Computed values

The ligand transfer F* + BCl3 → Cl* + BFCl2, which hands Cl to a top Y atom (originally bonded to 3 O and 3 F) on fluorinated Y₂O₃(111) surface of the bixbyite phase at a F coverage of 3.1 nm⁻² (in-plane supercell area: 1.94 nm2) was studied in r2SCAN+rVV10, where its d(Cl–Y) of the new bond in the product equals 2.78 Å.